Task: estimate the DFT (r2SCAN) result for K₂ThMo₃O₁₂ (potassium thorium molybdenum oxide) (#15).
Answer: net magnetic moment μ 0.00 μ_B/atom

Task: estimate the HSEsol result for GaSb (gallium antimonide).
Answer: net magnetic moment μ 0.00 μ_B/atom

Q: What does r²SCAN+rVV10 give for Rb₂LiNbS₄ (rubidium lithium niobium sulfide) (#70)?
A: The net magnetic moment μ is 0.00 μ_B/atom.

Task: estimate the HSE06+D3 result for delafossite LaCuO₂.
Answer: net magnetic moment μ 0.00 μ_B/atom